DFT results

According to r²SCAN+rVV10+SOC, BaSrPb4Te6 (C2/m) has a harmonic average of the effective mass of holes over crystal directions of 0.162 mₑ.
According to HISS, RbSnInBr4Cl2 (C2) has a harmonic average of the effective mass of holes over crystal directions of 4.364 mₑ and a maximum zone-centre vibrational frequency of the computational cell of 236.5 cm⁻¹.
According to LAK, CsNO2 (Amm2) (remark: doubtful) has a harmonic average of the effective mass of holes over crystal directions of 2.527 mₑ.
At the LDA level, RbScC2O6 (R-3) (remark: doubtful) shows a harmonic average of the effective mass of holes over crystal directions of 2.578 mₑ.
At the PBEsol level, MgCdSn2P4 (I-4) shows a harmonic average of the effective mass of holes over crystal directions of 0.201 mₑ, a polycrystalline shear modulus in the Voigt-Reuss-Hill approximation of 27.72 GPa, a Hill-averaged Young's modulus of 72.47 GPa, an elastic stiffness c11 of 86.83 GPa and an elastic stiffness c12 of 50.66 GPa.
At the rev-vdW-DF2 level, Li2SiSSe2 (Imm2) shows a harmonic average of the effective mass of holes over crystal directions of 0.740 mₑ.
At the PBEsol level, PbGe4SSe4 (R3m) (remark: doubtful: the gap is so narrow that the bands may be inverted) shows a harmonic average of the effective mass of holes over crystal directions of 0.189 mₑ.
According to PBEsol, Mg2Be4S3Se3 (P3m1) has a harmonic average of the effective mass of holes over crystal directions of 0.537 mₑ, a polycrystalline shear modulus in the Voigt-Reuss-Hill approximation of 31.38 GPa, a Hill-averaged Young's modulus of 82.07 GPa, an elastic stiffness c11 of 119.2 GPa and an elastic stiffness c12 of 45.87 GPa.
According to HSE06, Zr3Pd4Sb4 (I-42m) (remark: doubtful) has a harmonic average of the effective mass of holes over crystal directions of 0.386 mₑ.
According to LAK, HfSi2C3 (Pmm2) has a harmonic average of the effective mass of holes over crystal directions of 1.076 mₑ.
At the rVV10 level, LiH4WNS4 (I-4) shows a harmonic average of the effective mass of holes over crystal directions of 1.466 mₑ.
At the r2SCAN level, Cd2Mg2STe3 (Amm2) shows a harmonic average of the effective mass of holes over crystal directions of 0.360 mₑ and a maximum zone-centre vibrational frequency of the computational cell of 285.5 cm⁻¹.
According to LDA, GaAlB2P4 (Amm2) has a harmonic average of the effective mass of holes over crystal directions of 0.271 mₑ, a polycrystalline shear modulus in the Voigt-Reuss-Hill approximation of 80.05 GPa, a Hill-averaged Young's modulus of 197.1 GPa, a ν_H of 0.231 and a H_V (empirical estimate) of 12.09 GPa.
At the r2SCAN level, LiZnSbO4 (I-4) (remark: doubtful) shows a harmonic average of the effective mass of holes over crystal directions of 4.778 mₑ.
According to PBEsol, RbKBaSrBr6 (R3) (remark: doubtful) has a harmonic average of the effective mass of holes over crystal directions of 1.346 mₑ.
According to LDA, Sb2Se2BrCl (Cm) has a harmonic average of the effective mass of holes over crystal directions of 0.560 mₑ, a maximum zone-centre vibrational frequency of the computational cell of 232.8 cm⁻¹ and an enthalpy of mixing ΔH_mix from the P63mc end members SbSeCl and SbSeBr of 1.927 meV atom⁻¹.
At the M11-L level, Ra2ZrTiO6 (Fm-3m) (remark: doubtful) shows a harmonic average of the effective mass of holes over crystal directions of 1.440 mₑ.
According to r2SCAN, PbFe2S4 (I4/m) has a harmonic average of the effective mass of holes over crystal directions of 0.763 mₑ and a maximum site-projected spin moment of 3.320 μ_B.
According to PBEsol, Cu2GaAlTe4 (I-4) has a harmonic average of the effective mass of holes over crystal directions of 0.190 mₑ, a polycrystalline shear modulus in the Voigt-Reuss-Hill approximation of 26.19 GPa, a Hill-averaged Young's modulus of 68.15 GPa, an elastic stiffness c11 of 79.76 GPa and an elastic stiffness c12 of 45.77 GPa.
According to r²SCAN+D3(BJ), Y2HfTiN2O4 (C2) has a harmonic average of the effective mass of holes over crystal directions of 1.171 mₑ and a maximum zone-centre vibrational frequency of the computational cell of 883.0 cm⁻¹.
At the PBEsol level, K3Al2GaSb3H3 (Cm) (remark: doubtful) shows a harmonic average of the effective mass of holes over crystal directions of 0.240 mₑ.
According to rev-vdW-DF2, H2InBr5 (P1) has a harmonic average of the effective mass of holes over crystal directions of 1.251 mₑ.
According to r2SCAN, Li6Cl2IBr3 (P1) (remark: doubtful) has a harmonic average of the effective mass of holes over crystal directions of 1.482 mₑ.
At the TASK level, RbPbTlBr6 (P312) (remark: doubtful) shows a harmonic average of the effective mass of holes over crystal directions of 5.621 mₑ.
At the PBEsol level, NbCoSi (F-43m) shows a harmonic average of the effective mass of holes over crystal directions of 0.549 mₑ, a polycrystalline shear modulus in the Voigt-Reuss-Hill approximation of 115.0 GPa, a Hill-averaged Young's modulus of 291.7 GPa, an elastic stiffness c11 of 363.7 GPa and an elastic stiffness c12 of 132.4 GPa.
At the mBEEF level, PbHg2Zn2Se5 (I-4m2) (remark: doubtful) shows a harmonic average of the effective mass of holes over crystal directions of 0.935 mₑ.
According to PBEsol, Sc3In2AlN6 (P-3m1) has a harmonic average of the effective mass of holes over crystal directions of 0.632 mₑ, a polycrystalline shear modulus in the Voigt-Reuss-Hill approximation of 117.5 GPa, a Hill-averaged Young's modulus of 296.4 GPa, an elastic stiffness c11 of 396.6 GPa and an elastic stiffness c12 of 129.9 GPa.
According to r²SCAN+D3(BJ), K2AuLiS2 (C2/m) has a harmonic average of the effective mass of holes over crystal directions of 1.419 mₑ.
At the HSE06 level, Sc2SnS4 (C2/m) shows a harmonic average of the effective mass of holes over crystal directions of 0.431 mₑ.
According to LDA, Mg4SiGeO8 (F-43m) has a harmonic average of the effective mass of holes over crystal directions of 2.116 mₑ.
At the HISS level, Zn5NiO6 (C2/m) shows a harmonic average of the effective mass of holes over crystal directions of 0.900 mₑ and a maximum site-projected spin moment of 1.760 μ_B.
At the PBEsol level, SrPb4Se5 (Immm) shows a harmonic average of the effective mass of holes over crystal directions of 0.177 mₑ, a polycrystalline shear modulus in the Voigt-Reuss-Hill approximation of 28.21 GPa, a Hill-averaged Young's modulus of 71.68 GPa, a ν_H of 0.271, a longitudinal sound speed in the polycrystalline material of 3.440 km s⁻¹ and a transverse sound velocity v_t of the polycrystalline aggregate of 1.930 km s⁻¹.